Calculated properties

fluorinated (1̄11) surface of monoclinic HfO₂ with 18.3 F atoms per nm², Cl atom (bonded to Zr; one of 3 alike) of intact adsorbed ZrCl4, coverage 0.76 per nm²
functional: HSE06 ΔSCF on r2SCAN+rVV10 geometries
remark: not checked against measurements; the surface is metastable, as it has a lower form; partly dissociated, with a bond stretched by over 18%
Cl 2p3/2 BE shift (reference: Cl attached to Zr in ZrCl₄ vapor): -1.33 eV

bare (010)-oriented β-Ga₂O₃ surface, Cl atom (in Cl3Ti; bonded to Ti) of the adsorbed product of the step TiCl4 → TiCl3* + Cl*, coverage 0.73 per nm²
functional: r2SCAN ΔSCF on r2SCAN+rVV10 geometries
remark: not checked against measurements; the surface is metastable, as it has a lower form; the product may have lower forms
Cl 2p3/2 BE shift (reference: Cl attached to Ti in TiCl₄ vapor): -1.00 eV
Cl 2p3/2 CLS in the initial-state approximation, relative to Cl bonded to Ti in isolated TiCl₄ molecules: 0.05 eV
Cl 2p3/2 core-level shift minus its initial-state part, relative to Cl bonded to Ti in gas-phase TiCl₄: -1.05 eV

β-Si₃N₄(0001) surface with 6.0 NH₂ and 6.0 NH groups per nm², Cl atom (bonded to Nb; accepting 2 H bonds from N; one of 5 alike) of intact adsorbed NbCl5, coverage 0.67 per nm²
functional: HSE06 ΔSCF on r2SCAN+rVV10 geometries
remark: not checked against measurements; less sure, as electrons probably drifted into a level that the hole pulls down
ΔBE Cl 2p3/2 vs. gaseous NbCl₅ reference averaged over 5 Cl atoms bonded to Nb: -2.71 eV

bare Ta(110), Cl atom (bonded to 3 Ta of the surface) of the adsorbed product of the step TaCl5 → TaCl4* + Cl*, coverage 0.81 per nm²
functional: r2SCAN ΔSCF on r2SCAN+rVV10 geometries
remark: not checked against measurements; the product may have lower forms
ΔE_B(Cl 2p3/2) + Φ(adsorbate-free surface), relative to the average over 5 Cl bonded to Ta in gaseous TaCl₅: -1.24 eV
initial-state part of the Cl 2p3/2 shift (relative to Cl bonded to Ta in gaseous TaCl5, a mean over 5 such atoms, after adding the adsorbate-free surface's work function): 1.27 eV
final-state (screening) part of the Cl 2p3/2 shift (relative to Cl bonded to Ta in gaseous TaCl5, a mean over 5 such atoms, after adding the adsorbate-free surface's work function): -2.51 eV

clean (1̄11) face of ZrO₂ in the monoclinic phase, Cl atom (bonded to Si; Cl-Si 2.04 Å; one of 2 alike) of intact adsorbed Si2Cl6, coverage 0.75 per nm²
functional: r2SCAN ΔSCF on r2SCAN+rVV10 geometries
remark: not checked against measurements; at best metastable, as a reacted form is lower
Cl 2p3/2 BE shift (reference: Cl attached to Si in Si₂Cl₆ vapor): -1.66 eV
Cl 2p3/2 CLS in the initial-state approximation, relative to Cl bonded to Si in isolated Si₂Cl₆ molecules: -0.70 eV
Cl 2p3/2 core-level shift minus its initial-state part, relative to Cl bonded to Si in gas-phase Si₂Cl₆: -0.96 eV

pristine NiSi(010) in the Pnma setting with b as the smallest lattice parameter, Cl atom (bonded to In, and to Ni of the surface) of intact adsorbed InCl3, coverage 0.89 per nm²
functional: RPBE ΔSCF on r2SCAN+rVV10 geometries
remark: not checked against measurements; the thin slab distorts; the surface is metastable, as it has a lower form; partly dissociated, with a bond stretched by over 18%; at best metastable, as a reacted form is lower
ΔBE(Cl 2p3/2) vs. Cl bonded to In in InCl₃(g) (adsorbate-free surface work function Φ added): -3.04 eV

bare, unpassivated (110) GaAs, Cl atom (in Cl3Si; bonded to Si; one of 6 alike) of the adsorbed product of the step Si2Cl6 → SiCl3* + SiCl3* (SiCl3 = trichlorosilyl), coverage 0.74 per nm²
functional: r2SCAN ΔSCF on r2SCAN+rVV10 geometries
remark: not checked against measurements; the product may have lower forms
Cl 2p3/2 BE shift (reference: Cl attached to Si in Si₂Cl₆ vapor): -2.15 eV
Cl 2p3/2 CLS in the initial-state approximation, relative to Cl bonded to Si in isolated Si₂Cl₆ molecules: -0.20 eV
Cl 2p3/2 core-level shift minus its initial-state part, relative to Cl bonded to Si in gas-phase Si₂Cl₆: -1.95 eV

pristine surface of amorphous Al₂O₃, Cl atom (in BCl2; bonded to B) of reacted BCl3 (split into BCl2 (on Al and O) and Cl (on Al)), coverage 0.90 per nm²
functional: HSE06 ΔSCF on r2SCAN+rVV10 geometries
remark: not checked against measurements; one small patch, and a learned potential made the glass; other products may be lower
Cl 2p3/2 BE shift (reference: Cl attached to B in BCl₃ vapor): -1.70 eV

adsorbate-free Cu (100) facet, Cl atom (in Cl3Si; bonded to Si) of reacted SiCl4 (split into Cl3Si (on Cu) and Cl (on Cu)), coverage 0.99 per nm²
functional: PBEsol ΔSCF on r2SCAN+rVV10 geometries
remark: not checked against measurements; other products may be lower
ΔBE(Cl 2p3/2) vs. Cl bonded to Si in SiCl₄(g) (adsorbate-free surface work function Φ added): -2.82 eV

Mo(110), with half a layer of O in threefold hollows (2×1), Cl atom (bonded to W; Cl-W 2.29 Å) of intact adsorbed WCl5, coverage 0.89 per nm²
functional: r2SCAN ΔSCF on r2SCAN+rVV10 geometries
remark: not checked against measurements; partly dissociated, with a bond stretched by over 18%; at best metastable, as a reacted form is lower; may include a change of magnetic state
ΔBE(Cl 2p3/2) vs. Cl bonded to H in HCl(g) (adsorbate-free surface work function Φ added): -4.45 eV
electronic relaxation part of the work-function-corrected chlorine 2p3/2 XPS shift vs. Cl attached to H in HCl vapour (Φ of the adsorbate-free surface added): -3.81 eV

bare Ge(100), with buckled dimers (p(2×2)), Cl atom (bonded to Ge of the surface) of the adsorbed product of the step AlCl3 → AlCl2* + Cl*, coverage 0.78 per nm²
functional: PBEsol ΔSCF on r2SCAN+rVV10 geometries
remark: not checked against measurements; the product may have lower forms
Cl 2p3/2 BE shift (reference: Cl attached to Al in AlCl₃ vapor): -3.43 eV

(2×2)-O_hcp/Ru(0001) at θ_O = 0.25, Cl atom (bonded to 3 Ru of the surface; one of 2 alike) of reacted WCl6 (split into Cl4W (on O and Ru) and 2 × Cl (on Ru)), coverage 0.99 per nm²
functional: RPBE ΔSCF on r2SCAN+rVV10 geometries
remark: not checked against measurements; other products may be lower
ΔBE(Cl 2p3/2) vs. Cl bonded to W in WCl₆(g) (adsorbate-free surface work function Φ added): -2.11 eV